{"compound": "monoclinic HfO2", "system": "fluorine-calcium pair (F_i–Ca_Hf), total spin moment of 1 μB in the -2 charge state and 0 μB in the -3 charge state, with a metastable structure in the -3 charge state", "method": "r2SCAN meta-GGA", "remark": "one charge is never the lowest (negative U); the host also self-traps holes; such energies were too low in their lab check", "vertical excitation energy from the VBM to the defect level, initial charge state -2 [eV]": 3.27}
{"compound": "HfZrO4", "space_group": "Pc", "system": "Rh on Hf's site, net spin 0 μB at charge -3 and 1 μB at charge -4, in a metastable form at charge -3", "method": "DD-r²SCAN", "remark": "it has rearranged away from the named sites; a lower electronic state was found; one charge is never the lowest (negative U); such values missed their lab check", "vertical electron photoionization energy of the defect in charge state -4 [eV]": 2.84}
{"compound": "cubic Y2O3", "space_group": "Ia-3", "system": "Cl on O's site, net spin 0 μB at charge +1 and 1 μB at charge 0", "method": "DD-r²SCAN", "remark": "such values missed their lab check", "vertical electron photoionization energy of the defect in charge state 0 [eV]": 2.57}